compound & symmetry & case & method & remark & result \\
\hline
Na2NiTiO4 & #10 & +1.5% (100) biaxial strain & HSE06 hybrid DFT & - & magnetic moment 0.2 μB/atom \\
ordered Ge0.2Si0.8C & #8 & +3% [010] uniaxial strain & DFT (PBEsol) & doubtful: it includes the strain energy of another functional's geometry & energy relative to the unstrained cell 17.12 meV/atom \\
tellurium(II) iodide (TeI2) & #136 & - & rev-vdW-DF2 & - & hole mass (harmonic mean over directions) 0.471 m_e \\
ordered LuGa0.5Al0.5O3 & #8 & - & vdW-DF-cx & - & calculated smallest direct gap 3.177 eV \\